| Compound | Symmetry | Method | K (self-consistent r2SCAN+SOC) [MJ/m³] | MCA energy per magnetic atom calculated self-consistently with r²SCAN [meV] |
|---|---|---|---|---|
| FeIrGa | C2/m, monoclinic | r²SCAN with spin-orbit coupling, self-consistent | 4.93 | 1.232 |